Formula  Case  Functional  Remark  Result
Sn in place of Si at the interface of Ti5Si3(10-11) on Si(001)  1.69×10¹⁴ per cm²  r2SCAN  another sort of site lies lower; the contact is strongly strained; an idealized interface; this method failed its lab check  energy relative to the main interface site (in place of Si, in the interior of Si) 0.42 eV; energy relative to the main interface site (in place of Si, in the seventh atomic layer of Si) 0.39 eV; energy relative to the main interface site (in place of Si, in the third atomic layer of Si) 0.00 eV; energy relative to the main interface site (in place of Si, in the second atomic layer of Si) 0.22 eV; energy relative to the main interface site (in place of Si, in the first atomic layer of Si) 0.12 eV; energy relative to the main interface site (in place of Si, in the interior of Ti5Si3) 1.38 eV
interstitial H at the CoSi<sub>2</sub>(001)/Si(001) interface with half a monolayer of Co  sheet concentration of 1.69×10¹⁴ atoms/cm²  HSE06  the contact is strongly strained; an idealized interface; the same calculation in r2SCAN failed its lab check  energy relative to the main interface site (as an interstitial, in the interior of Si) 2.09 eV; energy relative to the main interface site (as an interstitial, in the interface) 0.00 eV; energy relative to the main interface site (as an interstitial, in the interior of CoSi2) 0.95 eV
In<sub>0.5</sub>Al<sub>0.5</sub>P/In<sub>0.5</sub>Ga<sub>0.5</sub>P(001) heterojunction with an interfacial F interstitial  sheet concentration of 1.55×10¹⁴ atoms/cm²  HSE06  -  energy relative to the main interface site (as an interstitial, in the interior of In0.5Ga0.5P) 0.68 eV; energy relative to the main interface site (as an interstitial, in the interface) 0.00 eV; energy relative to the main interface site (as an interstitial, in the interior of In0.5Al0.5P) 0.05 eV
As_Si at the graded SiO<sub>2</sub>/Si(110) interface  sheet concentration of 1.59×10¹⁴ atoms/cm²  r2SCAN  another sort of site lies lower; a nearly equal site gives another shift; energies inside the oxide are probably several eV too high; an idealized interface; this method failed its lab check  energy relative to the main interface site (in place of Si, in the interior of Si) -0.02 eV; energy relative to the main interface site (in place of Si, in the fifth atomic layer of Si) 0.01 eV; energy relative to the main interface site (in place of Si, in the second atomic layer of Si) 0.00 eV; energy relative to the main interface site (in place of Si, in the first atomic layer of Si) 1.24 eV; energy relative to the main interface site (in place of O, in the interface) -0.17 eV; energy relative to the main interface site (in place of O, in the interior of SiO2) 0.97 eV
Se_Ge or Se_Si at the interface between Si and the Si<sub>0.75</sub>Ge<sub>0.25</sub>(001) substrate  sheet concentration of 1.66×10¹⁴ atoms/cm²  r2SCAN  the alloy is an ordered stand-in  energy relative to the main interface site (in place of Si, in the interior of Si0.75Ge0.25) 0.09 eV; energy relative to the main interface site (in place of Ge, in the interior of Si0.75Ge0.25) 0.00 eV; energy relative to the main interface site (in place of Ge, in the sixth atomic layer of Si0.75Ge0.25) 0.00 eV; energy relative to the main interface site (in place of Ge, in the third atomic layer of Si0.75Ge0.25) 0.00 eV; energy relative to the main interface site (in place of Ge, in the second atomic layer of Si0.75Ge0.25) 0.00 eV; energy relative to the main interface site (in place of Si, in the first atomic layer of Si0.75Ge0.25) 0.05 eV
Er<sub>3</sub>Si<sub>5</sub>(11-21)/Si(001) interface with interstitial O  sheet concentration of 1.69×10¹⁴ atoms/cm²  r2SCAN  an idealized interface; this method failed its lab check  energy relative to the main interface site (as an interstitial, in the interior of Si) 1.87 eV; energy relative to the main interface site (as an interstitial, in the interface) 0.00 eV; energy relative to the main interface site (as an interstitial, in the interior of Er3Si5) 0.85 eV
substitutional S on Ge or Si sites at the Ge/Si(001) interface  sheet concentration of 1.69×10¹⁴ atoms/cm²  HSE06  -  energy relative to the main interface site (in place of Si, in the interior of Si) -0.01 eV; energy relative to the main interface site (in place of Si, in the third atomic layer of Si) 0.00 eV; energy relative to the main interface site (in place of Ge, in the second atomic layer of Ge) -0.01 eV; energy relative to the main interface site (in place of Ge, in the interior of Ge) -0.01 eV
substitutional Be on the Ga/In site at the TiN(001)/In<sub>0.5</sub>Ga<sub>0.5</sub>As(001) interface  sheet concentration of 1.44×10¹⁴ atoms/cm²  r2SCAN  an idealized interface; this method failed its lab check on Si and Ge  energy relative to the main interface site (in place of In, in the interior of In0.5Ga0.5As) 0.42 eV; energy relative to the main interface site (in place of Ga, in the interior of In0.5Ga0.5As) 0.35 eV; energy relative to the main interface site (in place of Ga, in the sixth atomic layer of In0.5Ga0.5As) 0.24 eV; energy relative to the main interface site (in place of Ga, in the fourth atomic layer of In0.5Ga0.5As) 0.06 eV; energy relative to the main interface site (in place of In, in the fourth atomic layer of In0.5Ga0.5As) 0.00 eV; energy relative to the main interface site (in place of Ga, in the second atomic layer of In0.5Ga0.5As) 0.09 eV
As substituting for Si at the β-Si<sub>3</sub>N<sub>4</sub>/Si(111) interface  sheet concentration of 1.95×10¹⁴ atoms/cm²  r2SCAN  another sort of site lies lower; an idealized interface; this method failed its lab check  energy relative to the main interface site (in place of Si, in the interior of Si) 0.29 eV; energy relative to the main interface site (in place of Si, in the sixth atomic layer of Si) 0.31 eV; energy relative to the main interface site (in place of Si, in the third atomic layer of Si) 0.00 eV; energy relative to the main interface site (in place of Si, in the second atomic layer of Si) 0.27 eV; energy relative to the main interface site (in place of Si, in the first atomic layer of Si) 0.50 eV; energy relative to the main interface site (in place of N, in the interface) 0.00 eV
Sc in place of Al or Ga at the interface of Al0.25Ga0.75As on GaAs(001)  1.56×10¹⁴ per cm²  r2SCAN  -  energy relative to the main interface site (in place of Ga, in the interior of GaAs) 0.06 eV; energy relative to the main interface site (in place of Ga, in the seventh atomic layer of GaAs) 0.06 eV; energy relative to the main interface site (in place of Ga, in the third atomic layer of GaAs) 0.06 eV; energy relative to the main interface site (in place of Ga, in the first atomic layer of GaAs) 0.03 eV; energy relative to the main interface site (in place of Al, in the second atomic layer of Al0.25Ga0.75As) 0.07 eV; energy relative to the main interface site (in place of Ga, in the second atomic layer of Al0.25Ga0.75As) 0.00 eV
Si→S substitution at the TiSi(101)/Si(001) junction interface  sheet concentration of 1.69×10¹⁴ atoms/cm²  r2SCAN  a nearly equal site gives another shift; a lone dopant may differ; an idealized interface; this method failed its lab check  energy relative to the main interface site (in place of Si, in the interior of TiSi) 0.38 eV
Ga substituting for Si at the NiSi<sub>2</sub>(110)/Si(110) interface  sheet concentration of 1.59×10¹⁴ atoms/cm²  r2SCAN  an idealized interface; this method failed its lab check  energy relative to the main interface site (in place of Si, in the interior of Si) 0.99 eV; energy relative to the main interface site (in place of Si, in the fifth atomic layer of Si) 0.87 eV; energy relative to the main interface site (in place of Si, in the third atomic layer of Si) 0.69 eV; energy relative to the main interface site (in place of Si, in the first atomic layer of Si) 0.14 eV; energy relative to the main interface site (in place of Si, in the first atomic layer of NiSi2) 0.00 eV; energy relative to the main interface site (in place of Si, in the second atomic layer of NiSi2) 0.04 eV
Er in place of Ni at the interface of NiSi(010) on Si(001)  1.69×10¹⁴ per cm²  r2SCAN  another sort of site lies lower; a lone dopant may differ; an idealized interface; this method failed its lab check  energy relative to the main interface site (as an interstitial, in the interior of Si) 3.13 eV; energy relative to the main interface site (in place of Si, in the second atomic layer of NiSi) -0.54 eV; energy relative to the main interface site (in place of Ni, in the second atomic layer of NiSi) 0.00 eV; energy relative to the main interface site (in place of Ni, in the third atomic layer of NiSi) 1.06 eV; energy relative to the main interface site (in place of Si, in the third atomic layer of NiSi) -0.66 eV; energy relative to the main interface site (in place of Ni, in the interior of NiSi) 2.06 eV
Ge→N substitution at the NiGe(010)/Ge(001) junction interface  sheet concentration of 1.55×10¹⁴ atoms/cm²  r2SCAN  another sort of site lies lower; an idealized interface; this method failed its lab check  energy relative to the main interface site (in place of Ge, in the interior of Ge) 1.80 eV; energy relative to the main interface site (in place of Ge, in the seventh atomic layer of Ge) 1.76 eV; energy relative to the main interface site (in place of Ge, in the third atomic layer of Ge) 1.50 eV; energy relative to the main interface site (in place of Ge, in the first atomic layer of Ge) 0.35 eV; energy relative to the main interface site (in place of Ge, in the first atomic layer of NiGe) 0.00 eV; energy relative to the main interface site (in place of Ge, in the second atomic layer of NiGe) 0.78 eV
substitutional Mo on the Ti site at the C49-TiSi<sub>2</sub>(010)/Si<sub>0.5</sub>Ge<sub>0.5</sub>(001) interface  sheet concentration of 1.62×10¹⁴ atoms/cm²  r2SCAN  an idealized interface; this method failed its lab check  energy relative to the main interface site (in place of Ti, in the second atomic layer of C49-TiSi2) 0.00 eV; energy relative to the main interface site (in place of Ti, in the interior of C49-TiSi2) 0.81 eV
Si<sub>0.5</sub>Ge<sub>0.5</sub>/Si(001) heterostructure with an interfacial Ge or Si atom replaced by N  sheet concentration of 1.69×10¹⁴ atoms/cm²  HSE06  another sort of site lies lower; the alloy is an ordered stand-in  energy relative to the main interface site (in place of Si, in the interior of Si) 0.15 eV; energy relative to the main interface site (in place of Si, in the first atomic layer of Si) 0.04 eV; energy relative to the main interface site (in place of Si, in the first atomic layer of Si0.5Ge0.5) 0.00 eV; energy relative to the main interface site (as an interstitial, in the interface) -0.07 eV; energy relative to the main interface site (in place of Ge, in the interior of Si0.5Ge0.5) 0.32 eV
Se_Si at the graded SiO<sub>2</sub>/Si(001) interface  sheet concentration of 1.69×10¹⁴ atoms/cm²  r2SCAN  another sort of site lies lower; energies inside the oxide are probably several eV too high; a lone dopant may differ; an idealized interface; this method failed its lab check  energy relative to the main interface site (in place of Si, in the interior of Si) 0.95 eV; energy relative to the main interface site (in place of Si, in the sixth atomic layer of Si) 1.00 eV; energy relative to the main interface site (in place of Si, in the third atomic layer of Si) 0.72 eV; energy relative to the main interface site (in place of Si, in the second atomic layer of Si) 0.18 eV; energy relative to the main interface site (in place of Si, in the first atomic layer of Si) 0.00 eV; energy relative to the main interface site (in place of O, in the interface) -1.06 eV
GaAs on Ge(001) with Mg incorporated on Ge sites at the interface  sheet concentration of 1.55×10¹⁴ atoms/cm²  r2SCAN  -  energy relative to the main interface site (in place of Ge, in the first atomic layer of Ge) 0.00 eV
In substituting for Si at the NiSi(001)/Si(001) interface  sheet concentration of 1.12×10¹⁴ atoms/cm²  r2SCAN  the contact is strongly strained; an idealized interface; this method failed its lab check  energy relative to the main interface site (in place of Si, in the interior of Si) 1.49 eV; energy relative to the main interface site (in place of Si, in the seventh atomic layer of Si) 1.39 eV; energy relative to the main interface site (in place of Si, in the third atomic layer of Si) 0.79 eV; energy relative to the main interface site (in place of Si, in the first atomic layer of Si) 0.00 eV; energy relative to the main interface site (as an interstitial, in the interface) -0.06 eV; energy relative to the main interface site (in place of Si, in the second atomic layer of NiSi) 0.03 eV
S in place of Ge or Si at the interface of NiSi0.5Ge0.5(10-1) on Si0.5Ge0.5(111)  1.88×10¹⁴ per cm²  HSE06  another sort of site lies lower; an idealized interface; the same calculation in r2SCAN failed its lab check  energy relative to the main interface site (in place of Ge, in the interior of Si0.5Ge0.5) 3.08 eV; energy relative to the main interface site (in place of Ge, in the third atomic layer of Si0.5Ge0.5) 2.28 eV; energy relative to the main interface site (in place of Ge, in the first atomic layer of NiSi0.5Ge0.5) 0.00 eV; energy relative to the main interface site (in place of Ge, in the interior of NiSi0.5Ge0.5) 1.93 eV
Be in place of Ga at the interface of InAs on GaSb(001)  1.33×10¹⁴ per cm²  r2SCAN  -  energy relative to the main interface site (in place of Ga, in the interior of GaSb) 0.04 eV; energy relative to the main interface site (in place of Ga, in the eighth atomic layer of GaSb) 0.04 eV; energy relative to the main interface site (in place of Ga, in the fourth atomic layer of GaSb) 0.03 eV; energy relative to the main interface site (in place of Ga, in the second atomic layer of GaSb) 0.00 eV
Si<sub>0.75</sub>Ge<sub>0.25</sub>/Si(001) heterostructure with an interfacial Ge or Si atom replaced by Tl  sheet concentration of 1.69×10¹⁴ atoms/cm²  HSE06  the alloy is an ordered stand-in  energy relative to the main interface site (in place of Si, in the interior of Si) 0.18 eV; energy relative to the main interface site (in place of Si, in the first atomic layer of Si0.75Ge0.25) 0.05 eV; energy relative to the main interface site (in place of Si, in the second atomic layer of Si0.75Ge0.25) 0.00 eV; energy relative to the main interface site (in place of Si, in the interior of Si0.75Ge0.25) -0.04 eV
Si<sub>0.75</sub>Ge<sub>0.25</sub>/Si(110) heterostructure with an interfacial Ge or Si atom replaced by B  sheet concentration of 1.19×10¹⁴ atoms/cm²  HSE06  the alloy is an ordered stand-in  energy relative to the main interface site (in place of Si, in the interior of Si) 0.13 eV; energy relative to the main interface site (in place of Si, in the first atomic layer of Si0.75Ge0.25) 0.00 eV; energy relative to the main interface site (in place of Si, in the second atomic layer of Si0.75Ge0.25) 0.00 eV; energy relative to the main interface site (in place of Ge, in the interior of Si0.75Ge0.25) -0.05 eV
SiO<sub>2</sub>/Si(001):Te_Si, interface site, abrupt model  sheet concentration of 1.69×10¹⁴ atoms/cm²  HSE06  another sort of site lies lower; energies inside the oxide are probably several eV too high; a lone dopant may differ; an idealized interface; this method failed its lab check  energy relative to the main interface site (in place of Si, in the interior of Si) 0.22 eV; energy relative to the main interface site (in place of Si, in the third atomic layer of Si) 0.00 eV; energy relative to the main interface site (in place of Si, in the second atomic layer of Si) -0.02 eV; energy relative to the main interface site (in place of O, in the interface) -0.60 eV; energy relative to the main interface site (in place of Si, in the interior of SiO2) 5.27 eV
C_Si at the graded SiO<sub>2</sub>/Si(111) interface  sheet concentration of 1.95×10¹⁴ atoms/cm²  r2SCAN  energies inside the oxide are probably several eV too high; an idealized interface; this method failed its lab check  energy relative to the main interface site (in place of Si, in the interior of Si) 0.39 eV; energy relative to the main interface site (in place of Si, in the sixth atomic layer of Si) 0.37 eV; energy relative to the main interface site (in place of Si, in the third atomic layer of Si) 0.01 eV; energy relative to the main interface site (in place of Si, in the first atomic layer of Si) 2.06 eV; energy relative to the main interface site (in place of Si, in the second atomic layer of Si) 0.00 eV; energy relative to the main interface site (in place of Si, in the interior of SiO2) 4.70 eV
Li_i at the GaP/Si(001) heterointerface  sheet concentration of 1.69×10¹⁴ atoms/cm²  HSE06  -  energy relative to the main interface site (as an interstitial, in the interior of Si) -0.01 eV; energy relative to the main interface site (as an interstitial, in the interface) 0.00 eV; energy relative to the main interface site (as an interstitial, in the interior of GaP) 0.37 eV
Al incorporated on Ga or In sites at the In<sub>0.25</sub>Ga<sub>0.75</sub>As/GaAs(001) heterojunction interface  sheet concentration of 1.56×10¹⁴ atoms/cm²  r2SCAN  -  energy relative to the main interface site (in place of Ga, in the interior of In0.25Ga0.75As) 0.00 eV
Si→Te substitution at the NiSi(101)/Si(111) junction interface  sheet concentration of 1.95×10¹⁴ atoms/cm²  r2SCAN  an idealized interface; this method failed its lab check  energy relative to the main interface site (in place of Si, in the interior of Si) 2.28 eV; energy relative to the main interface site (in place of Si, in the third atomic layer of Si) 1.42 eV; energy relative to the main interface site (in place of Si, in the first atomic layer of Si) 1.02 eV; energy relative to the main interface site (in place of Si, in the first atomic layer of NiSi) 0.00 eV; energy relative to the main interface site (in place of Si, in the interior of NiSi) 2.29 eV
interstitial fluorine impurity at the interface between Al(001) and Ge(001)  sheet concentration of 1.55×10¹⁴ atoms/cm²  HSE06  another sort of site lies lower; a lone dopant may differ; an idealized interface; the same calculation in r2SCAN failed its lab check  energy relative to the main interface site (as an interstitial, in the interior of Ge) 1.92 eV; energy relative to the main interface site (as an interstitial, in the interface) 0.00 eV; energy relative to the main interface site (in place of Al, in the interface) -0.10 eV; energy relative to the main interface site (as an interstitial, in the interior of Al) 0.97 eV
Sb in place of Si at the interface of SiO2 on Si(001), abrupt model  1.69×10¹⁴ per cm²  r2SCAN  a nearly equal site gives another shift; energies inside the oxide are probably several eV too high; an idealized interface; this method failed its lab check  energy relative to the main interface site (in place of O, in the interior of SiO2) 1.11 eV
Mg incorporated on Al or Ga sites at the Al<sub>0.25</sub>Ga<sub>0.75</sub>As/GaAs(001) heterojunction interface  sheet concentration of 1.56×10¹⁴ atoms/cm²  r2SCAN  -  energy relative to the main interface site (in place of Ga, in the interior of GaAs) 0.00 eV; energy relative to the main interface site (in place of Ga, in the seventh atomic layer of GaAs) 0.00 eV; energy relative to the main interface site (in place of Ga, in the third atomic layer of GaAs) 0.01 eV; energy relative to the main interface site (in place of Ga, in the first atomic layer of GaAs) 0.00 eV; energy relative to the main interface site (in place of Al, in the second atomic layer of Al0.25Ga0.75As) 0.03 eV; energy relative to the main interface site (in place of Ga, in the second atomic layer of Al0.25Ga0.75As) 0.00 eV
La in place of Si at the interface of SiO2 on Si(001), rough model  1.69×10¹⁴ per cm²  r2SCAN  energies inside the insulator are largely the cost of charging the slab; a lone dopant may differ; an idealized interface; this method failed its lab check  energy relative to the main interface site (in place of Si, in the interior of Si) 2.84 eV; energy relative to the main interface site (in place of Si, in the sixth atomic layer of Si) 2.84 eV; energy relative to the main interface site (in place of Si, in the third atomic layer of Si) 2.45 eV; energy relative to the main interface site (in place of Si, in the interface) 0.60 eV; energy relative to the main interface site (in place of Si, in the first atomic layer of Si) 0.00 eV; energy relative to the main interface site (in place of Si, in the interior of SiO2) 3.80 eV